Relaxed structures from a DFT study of these cases:
- bis(ethylcyclopentadienyl)ruthenium adsorbed on a full inhibitor layer of acetic acid (bound by AcOH + OH* → C2H3O2* + H2O; 3.8 per nm²) on a disordered RuO2 layer on Ru(0001), with 3.8 OH per nm² (a model of ruthenium's native oxide)
- the reaction Ru(EtCp)2 → C14H17Ru* + H* (by C-H scission; Ru(EtCp)2 = bis(ethylcyclopentadienyl)ruthenium) at a full inhibitor layer of acetic acid (bound by AcOH + OH* → C2H3O2* + H2O; 3.8 per nm²) on a disordered RuO2 layer on Ru(0001), with 3.8 OH per nm² (a model of ruthenium's native oxide)
- the reaction [C2H3O2]* + Ru(EtCp)2 → EtCp* + [C2H3O2]Ru(EtCp) (Ru(EtCp)2 = bis(ethylcyclopentadienyl)ruthenium) at a full inhibitor layer of acetic acid (bound by AcOH + OH* → C2H3O2* + H2O; 3.8 per nm²) on a disordered RuO2 layer on Ru(0001), with 3.8 OH per nm² (a model of ruthenium's native oxide)
- bis(ethylcyclopentadienyl)ruthenium adsorbed on a full inhibitor layer of acetic acid (bound by AcOH + OH* → C2H3O2* + H2O; 3.8 per nm²), less one molecule per cell, on a disordered RuO2 layer on Ru(0001), with 3.8 OH per nm² (a model of ruthenium's native oxide)
- the reaction Ru(EtCp)2 → C14H17Ru* + H* (by C-H scission; Ru(EtCp)2 = bis(ethylcyclopentadienyl)ruthenium) at a full inhibitor layer of acetic acid (bound by AcOH + OH* → C2H3O2* + H2O; 3.8 per nm²), less one molecule per cell, on a disordered RuO2 layer on Ru(0001), with 3.8 OH per nm² (a model of ruthenium's native oxide)
- the reaction O-H* + Ru(EtCp)2 → O-Ru(EtCp)* + EtCpH (Ru(EtCp)2 = bis(ethylcyclopentadienyl)ruthenium) at a full inhibitor layer of acetic acid (bound by AcOH + OH* → C2H3O2* + H2O; 3.8 per nm²), less one molecule per cell, on a disordered RuO2 layer on Ru(0001), with 3.8 OH per nm² (a model of ruthenium's native oxide)
- the reaction [C2H3O2]* + Ru(EtCp)2 → EtCp* + [C2H3O2]Ru(EtCp)* (Ru(EtCp)2 = bis(ethylcyclopentadienyl)ruthenium) at a full inhibitor layer of acetic acid (bound by AcOH + OH* → C2H3O2* + H2O; 3.8 per nm²), less one molecule per cell, on a disordered RuO2 layer on Ru(0001), with 3.8 OH per nm² (a model of ruthenium's native oxide)

They can include metastable forms and reference structures, such as a clean host or a free molecule. Learned potentials proposed many of the starting structures, and made any amorphous part.

A slab (C26H36O41Ru92, net moment 3.1 μB), relaxed in r2SCAN+rVV10 with the first 25 atoms held:
195
Lattice="13.485 0 0 -6.7425 11.6784 0 0 0 30" pbc="T T F"
Ru 1.348 0.779 6
Ru 4.045 0.779 6
Ru 6.742 0.779 6
Ru 9.439 0.779 6
Ru 12.136 0.779 6
Ru 0 3.114 6
Ru 2.697 3.114 6
Ru 5.394 3.114 6
Ru 8.091 3.114 6
Ru 10.788 3.114 6
Ru -1.349 5.45 6
Ru 1.348 5.45 6
Ru 4.045 5.45 6
Ru 6.742 5.45 6
Ru 9.439 5.45 6
Ru -2.697 7.786 6
Ru 0 7.786 6
Ru 2.697 7.786 6
Ru 5.394 7.786 6
Ru 8.091 7.786 6
Ru -4.046 10.121 6
Ru -1.349 10.121 6
Ru 1.348 10.121 6
Ru 4.045 10.121 6
Ru 6.742 10.121 6
Ru 5.379 1.566 8.032
Ru -1.359 3.899 8.042
Ru 1.358 3.892 8.023
Ru 6.746 3.862 8.036
Ru 9.417 3.873 8.019
Ru -2.664 6.247 8.021
Ru -0.015 6.241 8.025
Ru 2.721 6.236 8.036
Ru 5.388 6.24 8.041
Ru 8.09 6.27 8.026
Ru -4.043 8.541 8.035
Ru 6.743 8.545 8.03
Ru 1.352 8.572 8.033
Ru -5.372 10.911 8.033
Ru 5.378 10.916 8.044
Ru 0.012 1.534 8.054
Ru 10.77 1.539 8.069
Ru 2.688 1.557 8.094
Ru 8.101 1.551 8.084
Ru 4.054 3.89 8.066
Ru -1.351 8.583 8.081
Ru 4.082 8.586 8.076
Ru -2.697 10.898 8.053
Ru -0.03 10.877 8.071
Ru 2.698 10.889 8.098
Ru 10.747 3.102 10.049
Ru -0.029 3.179 10.038
Ru 6.78 5.425 10.01
Ru 1.342 5.518 10.018
Ru 9.448 5.459 9.989
Ru 6.784 10.229 10.023
Ru 6.682 0.752 10.104
Ru 5.44 3.071 10.148
Ru 4.089 5.456 10.121
Ru -2.686 7.754 10.119
Ru 0.003 7.79 10.122
Ru 2.774 7.776 10.098
Ru -4.041 10.108 10.076
Ru 1.31 0.801 10.214
Ru 4.052 0.861 10.186
Ru 9.423 0.863 10.227
Ru 12.161 0.859 10.172
Ru 8.077 3.015 10.194
Ru 2.641 3.15 10.173
Ru -1.32 5.442 10.176
Ru 5.42 7.69 10.211
Ru 8.19 7.813 10.212
Ru 1.227 10.024 10.155
Ru 4.216 10.061 10.238
Ru -1.382 10.094 10.281
O 2.602 10.744 11.355
O -0.697 4.073 11.743
O 8.963 2.116 11.935
O 9.502 5.055 11.853
O 6.92 5.178 11.919
O 1.224 5.902 11.997
O 6.616 0.686 12.053
O 11.978 1.23 12.138
O 4.064 1.263 12.126
O 2.198 3.346 12.081
O 3.009 7.84 12.083
O 4.993 10.028 12.126
O -2.432 10.127 12.125
O 1.239 1.043 12.198
O 4.094 5.235 12.247
O 5.561 7.435 12.233
O 8.404 7.723 12.312
Ru 6.725 8.951 12.275
Ru 6.468 11.422 12.251
Ru -3.957 11.499 12.25
Ru 4.084 3.193 12.454
Ru -0.219 7.339 12.6
Ru 1.756 9.255 12.617
Ru 7.003 2.552 12.667
Ru -2.186 5.34 12.653
O -5.464 10.332 12.749
Ru -0.57 10.55 12.831
Ru -2.945 8.191 12.969
Ru 0.724 4.291 13.091
Ru 8.285 5.816 13.138
Ru 2.682 6.347 13.235
Ru 5.729 5.788 13.271
O 5.644 3.641 13.482
O -1.148 8.679 13.55
O 8.185 3.895 13.728
O -0.567 5.688 13.704
O 11.014 3.691 13.753
O -3.38 6.401 13.765
O 1.311 7.712 13.786
O 0.995 10.431 13.817
Ru 11.892 1.949 14.02
Ru 9.503 2.451 13.955
O 0.102 2.768 14.012
O 10.349 0.799 14.243
O 7.696 1.487 14.334
O 6.099 11.547 14.35
O -3.663 11.657 14.281
O 6.057 9.311 14.424
O -1.406 11.576 14.431
O 4.282 6.536 14.545
O 3.376 3.02 14.561
O 7.097 6.489 14.628
O 2.065 4.848 14.655
H 7.001 7.453 14.695
C 4.178 0.135 14.881
C -3.315 8.853 14.918
C 5.76 10.434 14.906
H 7.955 9.042 15.115
C 2.623 3.782 15.173
C 7.26 1.575 15.62
C -4.563 9.073 15.579
H -2.253 5.084 15.745
H -1.236 9.005 15.753
C 4.156 6.579 15.889
C -2.298 9.083 15.916
H 3.94 10.287 15.93
O 6.545 2.458 16.016
O 9.637 2.701 15.978
H 8.537 5.025 15.953
O 11.841 2.303 16.05
H 5.307 4.753 16.124
H 8.775 0.165 16.167
H 4.367 1.757 16.174
H 0.028 5.67 16.211
C 4.987 10.478 16.182
H 0.392 11.238 16.22
C 4.116 0.704 16.263
C 7.756 0.427 16.449
O 3.326 7.288 16.404
H 1.22 3.03 16.52
H -0.18 7.382 16.502
C 10.726 2.54 16.599
C 2.198 3.521 16.582
C -2.831 5.432 16.588
C 5.1 5.689 16.648
H 3.12 0.577 16.677
C 9.224 5.425 16.681
Ru -3.531 7.492 16.704
H 5.072 11.454 16.654
H 6.06 6.197 16.755
H 5.312 9.676 16.844
H 4.872 0.248 16.891
C -4.325 9.499 16.923
C 0.083 6.44 16.982
H 2.894 2.872 17.103
H 2.065 4.467 17.103
C -2.909 9.494 17.15
H 1.119 6.52 17.309
H 7.681 0.68 17.505
H 4.685 5.502 17.636
H -5.086 9.762 17.644
C -2.293 6.016 17.775
C 8.866 6.019 17.922
C 10.671 2.581 18.093
C -0.849 6.137 18.147
H 7.864 6.162 18.296
H -1.525 10.682 18.265
H 10.408 1.58 18.447
H 9.901 3.277 18.419
C -2.183 9.822 18.425
H 11.642 2.853 18.501
H -0.544 5.193 18.62
C -3.41 6.395 18.588
H -1.513 8.993 18.67
H -0.747 6.899 18.928
H -3.721 11 19.401
H -3.338 6.887 19.548
C -3.108 10.117 19.597
H -3.784 9.281 19.787
H -2.536 10.305 20.506

A slab (C17H24O39Ru91, net moment 2.2 μB), relaxed in r2SCAN+rVV10 with the first 25 atoms held:
171
Lattice="13.485 0 0 -6.7425 11.6784 0 0 0 30" pbc="T T F"
Ru 1.348 0.779 6
Ru 4.045 0.779 6
Ru 6.742 0.779 6
Ru 9.439 0.779 6
Ru 12.136 0.779 6
Ru 0 3.114 6
Ru 2.697 3.114 6
Ru 5.394 3.114 6
Ru 8.091 3.114 6
Ru 10.788 3.114 6
Ru -1.349 5.45 6
Ru 1.348 5.45 6
Ru 4.045 5.45 6
Ru 6.742 5.45 6
Ru 9.439 5.45 6
Ru -2.697 7.786 6
Ru 0 7.786 6
Ru 2.697 7.786 6
Ru 5.394 7.786 6
Ru 8.091 7.786 6
Ru -4.046 10.121 6
Ru -1.349 10.121 6
Ru 1.348 10.121 6
Ru 4.045 10.121 6
Ru 6.742 10.121 6
Ru 5.38 1.56 8.036
Ru 1.35 3.897 8.032
Ru 6.744 3.854 8.028
Ru 9.42 3.87 8.021
Ru -2.667 6.235 8.018
Ru -0.011 6.24 8.043
Ru 2.715 6.236 8.042
Ru 5.383 6.231 8.018
Ru 8.097 6.261 8.008
Ru -4.04 8.543 8.024
Ru 1.352 8.582 8.045
Ru 6.743 8.556 8.02
Ru -5.379 10.916 8.036
Ru -2.695 10.897 8.045
Ru -0.001 1.546 8.058
Ru 8.102 1.548 8.088
Ru 10.775 1.537 8.087
Ru 2.691 1.562 8.088
Ru -1.356 3.902 8.051
Ru 4.057 3.89 8.058
Ru -1.339 8.576 8.076
Ru 4.073 8.588 8.076
Ru -0.015 10.874 8.084
Ru 2.704 10.891 8.091
Ru 5.382 10.919 8.054
Ru 6.784 5.413 9.979
Ru 9.451 5.446 9.992
Ru 6.785 10.267 10.049
Ru 6.681 0.749 10.118
Ru 5.442 3.06 10.14
Ru 10.75 3.104 10.06
Ru -0.033 3.183 10.057
Ru 1.36 5.515 10.056
Ru 4.082 5.451 10.109
Ru -2.697 7.768 10.111
Ru 0.026 7.786 10.145
Ru 2.756 7.778 10.109
Ru 8.178 7.789 10.131
Ru -4.052 10.109 10.063
Ru 1.309 0.817 10.164
Ru 12.167 0.847 10.218
Ru 4.046 0.853 10.175
Ru 9.422 0.856 10.242
Ru 8.086 3.01 10.196
Ru 2.647 3.146 10.163
Ru -1.304 5.457 10.183
Ru 5.409 7.677 10.155
Ru 1.242 10.029 10.198
Ru -1.365 10.091 10.241
Ru 4.218 10.049 10.258
O 2.634 10.763 11.392
O -0.725 4.161 11.751
O 6.933 5.044 11.878
O 9.556 5.132 11.881
O 8.912 2.128 11.958
O 3.025 7.915 12.05
O -2.46 10.111 12.029
O 6.588 0.674 12.068
O 4.034 1.204 12.123
O 2.169 3.283 12.066
O 1.376 5.863 12.076
O 5.588 7.372 12.099
O 1.179 0.945 12.175
O 11.905 1.16 12.204
O 4.033 5.225 12.236
O 8.423 7.69 12.183
Ru 6.756 8.9 12.181
O 4.993 9.905 12.177
Ru 6.378 11.346 12.342
Ru -4.014 11.454 12.256
Ru 4.046 3.141 12.444
Ru -0.112 7.321 12.636
Ru -2.937 8.124 12.641
Ru 6.953 2.558 12.652
Ru -2.177 5.461 12.714
Ru 1.816 9.31 12.772
O -5.527 10.254 12.794
Ru -0.612 10.514 12.798
Ru 0.744 4.282 13.082
Ru 5.695 5.742 13.148
Ru 8.204 5.842 13.118
Ru 2.881 6.469 13.366
O 5.584 3.668 13.46
O -1.257 8.621 13.461
O 10.983 3.762 13.653
O 8.126 3.951 13.686
O -0.502 5.699 13.754
O -3.405 6.568 13.752
O 1.345 7.714 13.84
O 0.077 2.793 13.934
O 0.859 10.444 13.892
Ru 9.467 2.575 13.974
Ru 11.862 2.026 14.062
H 5.066 8.056 14.087
H 3.742 10.251 14.3
O -3.711 11.321 14.28
O 12.838 0.219 14.446
O 10.304 0.947 14.39
O 7.647 1.597 14.37
O 6.987 6.546 14.394
O 3.371 2.8 14.47
C 4.07 8.048 14.491
O -1.466 11.386 14.497
O 2.179 4.71 14.585
C 3.282 9.3 14.558
C -2.64 11.457 14.946
C 2.725 3.636 15.113
H 6.409 9.501 15.095
C 3.628 7.199 15.523
H -5.393 9.909 15.47
C -6.687 11.59 15.543
C 7.114 1.686 15.617
C 2.46 9.142 15.734
C 7.052 10.117 15.722
O 6.161 2.372 15.879
O 9.605 3.159 15.911
H 4.157 6.321 15.877
O 11.805 2.703 15.997
H 1.761 9.885 16.086
H 0.608 5.944 16.174
H 8.797 0.51 16.282
O 0.429 0.742 16.34
C 2.6 7.887 16.273
C 3.945 0.017 16.419
H -0.14 7.51 16.42
C 10.741 3.171 16.482
C 7.789 0.772 16.595
H 1.609 2.713 16.614
C 2.459 3.405 16.56
H 0.442 11.54 16.626
H 2.906 0.224 16.665
H 4.591 0.848 16.703
H 6.891 9.863 16.77
C 0.457 6.736 16.907
H -2.456 10.803 16.95
H 3.321 2.931 17.025
H 2.191 4.334 17.056
C 1.795 7.315 17.39
H 7.782 1.232 17.582
H -2.663 4.884 17.698
H -0.111 6.333 17.749
C 10.808 3.8 17.837
H 2.373 6.54 17.904
H 1.6 8.1 18.127
H -1.773 3.491 18.353
H 9.918 3.549 18.411

A molecule (C9H12O2Ru), relaxed in r2SCAN+rVV10:
24
C9H12O2Ru
C 0.359 -0.324 -4.404
C 0.554 -0.182 -2.931
O 0.508 0.966 -2.382
O 0.746 -1.206 -2.199
H -0.714 -0.359 -4.603
H 0.806 -1.248 -4.761
H 0.766 0.541 -4.923
Ru 0.843 0.057 -0.477
C 0.473 1.329 1.173
C -0.235 0.079 1.303
C -1.711 -0.085 1.43
C -2.161 -0.013 2.892
C 0.745 -0.976 1.367
C 2.03 -0.391 1.198
C 1.861 1.039 1.078
H 0.015 2.303 1.088
H -2.21 0.695 0.848
H -2.005 -1.044 0.996
H -1.889 0.946 3.335
H -1.687 -0.799 3.483
H -3.242 -0.131 2.971
H 0.528 -2.03 1.453
H 2.969 -0.922 1.144
H 2.652 1.756 0.919

A slab (C24H34O40Ru92, net moment 1.5 μB), relaxed in r2SCAN+rVV10 with the first 25 atoms held:
190
Lattice="13.485 0 0 -6.7425 11.6784 0 0 0 30" pbc="T T F"
Ru 1.348 0.779 6
Ru 4.045 0.779 6
Ru 6.742 0.779 6
Ru 9.439 0.779 6
Ru 12.136 0.779 6
Ru 0 3.114 6
Ru 2.697 3.114 6
Ru 5.394 3.114 6
Ru 8.091 3.114 6
Ru 10.788 3.114 6
Ru -1.349 5.45 6
Ru 1.348 5.45 6
Ru 4.045 5.45 6
Ru 6.742 5.45 6
Ru 9.439 5.45 6
Ru -2.697 7.786 6
Ru 0 7.786 6
Ru 2.697 7.786 6
Ru 5.394 7.786 6
Ru 8.091 7.786 6
Ru -4.046 10.121 6
Ru -1.349 10.121 6
Ru 1.348 10.121 6
Ru 4.045 10.121 6
Ru 6.742 10.121 6
Ru 5.384 1.563 8.039
Ru -1.354 3.899 8.045
Ru 1.353 3.896 8.03
Ru 6.743 3.854 8.029
Ru 9.418 3.869 8.023
Ru -2.667 6.239 8.021
Ru -0.017 6.242 8.041
Ru 2.718 6.235 8.043
Ru 5.383 6.237 8.029
Ru 8.096 6.267 8.012
Ru -4.042 8.544 8.032
Ru 6.743 8.547 8.024
Ru 1.347 8.572 8.042
Ru -5.375 10.915 8.031
Ru -2.696 10.902 8.049
Ru 5.384 10.92 8.044
Ru 0.015 1.543 8.063
Ru 10.785 1.541 8.056
Ru 2.69 1.557 8.093
Ru 8.099 1.556 8.088
Ru 4.052 3.89 8.067
Ru -1.343 8.581 8.08
Ru 4.077 8.587 8.074
Ru -0.022 10.879 8.071
Ru 2.693 10.877 8.086
Ru 6.783 5.42 9.983
Ru 1.345 5.521 10.036
Ru 9.454 5.46 9.989
Ru 6.786 10.234 10.022
Ru 6.693 0.748 10.12
Ru 10.708 3.063 10.068
Ru -0.036 3.191 10.06
Ru 4.091 5.456 10.123
Ru -2.699 7.777 10.119
Ru 0.002 7.784 10.141
Ru 2.77 7.778 10.105
Ru -4.049 10.112 10.067
Ru 1.324 0.805 10.22
Ru 9.456 0.848 10.185
Ru 4.063 0.874 10.191
Ru 12.183 0.861 10.181
Ru 8.081 3.009 10.249
Ru 5.476 3.061 10.154
Ru 2.63 3.153 10.168
Ru -1.314 5.446 10.183
Ru 5.423 7.696 10.179
Ru 8.17 7.811 10.166
Ru 1.231 10.027 10.16
Ru 4.216 10.069 10.236
Ru -1.364 10.104 10.25
O 2.601 10.753 11.366
O 9.484 2.33 11.686
O -0.673 4.171 11.774
O 6.914 5.154 11.879
O 9.59 5.159 11.865
O 1.249 5.941 12.028
O 6.666 0.681 12.09
O 12.026 1.232 12.143
O 4.073 1.253 12.129
O 2.21 3.352 12.08
O 3.027 7.872 12.095
O 5.009 10.039 12.127
O -2.429 10.112 12.055
O 1.269 1.038 12.217
O 4.078 5.263 12.245
O 5.567 7.457 12.184
O 8.411 7.704 12.235
Ru 6.733 8.963 12.267
Ru 6.497 11.424 12.259
Ru -3.945 11.486 12.258
Ru 4.1 3.216 12.444
Ru 1.775 9.285 12.637
Ru 6.81 2.56 12.7
Ru -2.134 5.45 12.704
Ru -0.175 7.373 12.694
Ru -2.919 8.124 12.681
O -5.445 10.307 12.753
Ru -0.585 10.515 12.835
Ru 0.791 4.325 13.119
Ru 8.243 5.83 13.103
Ru 5.765 5.841 13.255
Ru 2.726 6.379 13.26
O 5.616 3.791 13.53
O 8.146 3.89 13.579
O -1.276 8.663 13.566
O 11.022 3.749 13.684
Ru 9.502 2.522 13.803
O -0.499 5.719 13.779
O -3.379 6.53 13.756
O 1.373 7.755 13.846
O 0.968 10.417 13.845
Ru 11.899 2.012 13.992
O 0.111 2.806 13.996
O 10.339 0.885 14.196
O 7.686 1.541 14.292
O -3.657 11.403 14.302
O 6.119 11.61 14.344
O 3.433 2.89 14.515
O 7.117 6.486 14.464
O 4.337 6.672 14.504
O 6.028 9.372 14.451
O -1.409 11.461 14.484
H 4.604 7.6 14.613
O 2.191 4.76 14.655
C 5.752 10.502 14.91
C -2.582 11.56 14.945
H 8.449 8.448 15.103
C 2.974 3.84 15.163
C 7.262 1.596 15.58
O 9.549 3.008 15.786
H 3.918 10.392 15.928
O 6.419 2.369 15.958
O 11.74 2.524 15.98
H 8.932 0.368 16.125
C -4.637 8.615 16.092
C 4.963 10.597 16.178
H -3.105 7.007 16.3
H 0.608 11.293 16.266
C 4.045 0.2 16.405
C 7.903 0.543 16.433
C 10.645 2.968 16.426
H 5.776 6.379 16.447
H 3.03 0.508 16.645
C 3.273 3.985 16.617
H 5.028 11.594 16.61
H 4.765 0.978 16.656
C -3.633 7.838 16.743
H 3.441 5.039 16.84
H -5.805 10.384 16.791
H 4.141 3.388 16.883
H 5.314 9.836 16.875
C -5.074 9.621 17.002
H -2.453 10.973 16.966
H 2.396 3.663 17.186
H 7.712 4.787 17.38
C 6.213 6.438 17.43
H 7.835 0.829 17.481
C 10.615 3.507 17.82
H 10.465 4.587 17.754
C 7.256 5.601 17.928
Ru 7.981 7.662 17.874
C -3.453 8.371 18.058
C -4.348 9.478 18.229
H 11.545 3.294 18.341
H 9.762 3.094 18.359
C 5.884 7.385 18.445
H 5.119 8.143 18.384
H 0.72 0.012 18.747
H -2.758 8.009 18.801
C 7.579 6.025 19.26
H -3.658 11.153 19.333
C -4.43 10.377 19.422
C 6.721 7.128 19.573
C -5.79 11.043 19.595
H 9.474 5.155 19.716
H 6.908 10.29 19.665
H 7.737 3.358 20.008
C 8.527 5.372 20.214
H -4.178 9.799 20.316
H 6.712 7.662 20.513
H -5.813 11.66 20.495
C 7.948 4.081 20.799
H 8.757 6.075 21.019
H 7.009 4.278 21.32
H 8.641 3.622 21.506

A slab (C24H34O40Ru92, net moment 2.6 μB), relaxed in r2SCAN+rVV10 with the first 25 atoms held:
190
Lattice="13.485 0 0 -6.7425 11.6784 0 0 0 30" pbc="T T F"
Ru 1.348 0.779 6
Ru 4.045 0.779 6
Ru 6.742 0.779 6
Ru 9.439 0.779 6
Ru 12.136 0.779 6
Ru 0 3.114 6
Ru 2.697 3.114 6
Ru 5.394 3.114 6
Ru 8.091 3.114 6
Ru 10.788 3.114 6
Ru -1.349 5.45 6
Ru 1.348 5.45 6
Ru 4.045 5.45 6
Ru 6.742 5.45 6
Ru 9.439 5.45 6
Ru -2.697 7.786 6
Ru 0 7.786 6
Ru 2.697 7.786 6
Ru 5.394 7.786 6
Ru 8.091 7.786 6
Ru -4.046 10.121 6
Ru -1.349 10.121 6
Ru 1.348 10.121 6
Ru 4.045 10.121 6
Ru 6.742 10.121 6
Ru 5.383 1.563 8.04
Ru -1.355 3.898 8.045
Ru 1.355 3.893 8.028
Ru 6.742 3.853 8.028
Ru 9.418 3.87 8.023
Ru -2.668 6.239 8.02
Ru -0.019 6.242 8.036
Ru 2.718 6.238 8.041
Ru 5.383 6.238 8.027
Ru 8.095 6.268 8.012
Ru -4.043 8.544 8.032
Ru 6.742 8.548 8.021
Ru 1.348 8.572 8.043
Ru -5.377 10.916 8.029
Ru -2.695 10.904 8.047
Ru 5.382 10.92 8.045
Ru 0.016 1.54 8.065
Ru 10.784 1.541 8.058
Ru 2.688 1.556 8.093
Ru 8.1 1.557 8.09
Ru 4.051 3.889 8.069
Ru -1.343 8.582 8.079
Ru 4.076 8.588 8.074
Ru -0.022 10.878 8.071
Ru 2.692 10.877 8.086
Ru 6.782 5.42 9.982
Ru 1.341 5.518 10.026
Ru 9.455 5.463 9.99
Ru 6.783 10.234 10.024
Ru 6.695 0.749 10.121
Ru 10.707 3.065 10.07
Ru -0.034 3.194 10.061
Ru 4.09 5.456 10.121
Ru -2.699 7.778 10.117
Ru -0.003 7.783 10.139
Ru 2.773 7.776 10.108
Ru -4.048 10.119 10.062
Ru 1.324 0.805 10.232
Ru 9.456 0.847 10.191
Ru 4.063 0.875 10.196
Ru 12.18 0.866 10.181
Ru 5.48 3.062 10.154
Ru 2.628 3.157 10.171
Ru -1.318 5.445 10.173
Ru 5.423 7.697 10.177
Ru 8.167 7.817 10.163
Ru 1.231 10.027 10.162
Ru 4.212 10.068 10.239
Ru 8.079 3.008 10.256
Ru -1.366 10.107 10.251
O 2.598 10.748 11.371
O 9.486 2.334 11.691
O -0.637 4.2 11.779
O 6.917 5.148 11.878
O 9.593 5.164 11.867
O 1.213 5.962 12.008
O 6.678 0.692 12.093
O 12.032 1.244 12.141
O 4.08 1.252 12.136
O 2.22 3.364 12.085
O 3.003 7.821 12.102
O 5.008 10.044 12.133
O -2.427 10.121 12.053
O 1.273 1.049 12.225
O 4.073 5.252 12.237
O 5.563 7.462 12.18
O 8.41 7.712 12.229
Ru 6.732 8.966 12.267
Ru 6.499 11.432 12.256
Ru -3.943 11.488 12.26
Ru 4.106 3.215 12.449
Ru 1.774 9.264 12.639
Ru 6.821 2.569 12.708
Ru -2.128 5.468 12.701
Ru -0.193 7.398 12.695
Ru -2.92 8.136 12.676
O -5.446 10.311 12.75
Ru -0.578 10.525 12.833
Ru 0.817 4.38 13.133
Ru 8.242 5.84 13.1
Ru 5.759 5.841 13.242
Ru 2.68 6.327 13.26
O 5.619 3.796 13.539
O 8.149 3.904 13.592
O -1.284 8.683 13.576
O 11.03 3.761 13.67
O -3.382 6.545 13.748
Ru 9.513 2.539 13.814
O -0.504 5.751 13.787
O 0.981 10.425 13.832
O 1.348 7.752 13.855
Ru 11.917 2.035 13.986
O 0.123 2.861 13.974
O 10.366 0.91 14.217
O 7.696 1.554 14.304
O -3.654 11.365 14.308
O 6.151 11.641 14.335
O 7.101 6.509 14.448
O 3.438 2.89 14.511
O 4.302 6.65 14.46
O 6.066 9.404 14.475
O -1.406 11.446 14.493
H 4.538 7.586 14.568
O 2.183 4.758 14.709
C 5.843 10.539 14.946
C -2.58 11.503 14.958
C 2.919 3.783 15.191
H 8.279 8.451 15.396
C 7.26 1.583 15.586
O 9.581 3.031 15.805
O 6.38 2.317 15.96
O 11.775 2.55 15.971
H 8.96 0.391 16.123
H 9.739 6.32 16.148
H 4.117 10.496 16.146
C 5.189 10.661 16.288
H 0.651 11.29 16.287
C 4.036 0.049 16.436
C 7.932 0.55 16.441
C 10.682 2.98 16.435
H 6.214 5.142 16.419
C -4.782 8.285 16.375
H 3.044 0.426 16.675
C 3.074 3.798 16.673
H 4.969 7.518 16.726
H 5.334 11.656 16.703
H 4.811 0.74 16.766
C -4.027 7.145 16.785
H -2.563 10.765 16.934
H 3.798 3.051 16.985
H 3.398 4.794 16.98
H 5.576 9.887 16.952
H 2.098 3.614 17.129
C 6.131 5.71 17.336
H 7.868 0.844 17.487
C 5.484 6.971 17.499
C -4.939 9.14 17.508
H -5.464 10.084 17.514
C 10.669 3.444 17.858
H 10.108 4.375 17.931
Ru 7.604 7.218 17.941
H 7.817 3.645 17.963
H -1.801 3.567 18.225
C -3.715 7.305 18.171
H 10.145 2.702 18.466
H 5.591 2.783 18.6
C 6.695 5.323 18.591
C -4.279 8.54 18.631
H -3.141 6.623 18.781
C 7.348 4.011 18.88
C 5.639 7.374 18.862
H 5.253 8.28 19.305
C 6.335 2.976 19.373
C 6.389 6.359 19.535
H 6.825 2.029 19.611
H 8.137 4.148 19.626
H -5.466 10.811 19.809
C -4.113 9.121 20
H -3.205 9.738 20.009
H 5.82 3.326 20.271
H 7.281 9.359 20.486
C -5.293 9.96 20.471
H 6.677 6.363 20.577
H -3.932 8.304 20.705
H -5.117 10.352 21.474
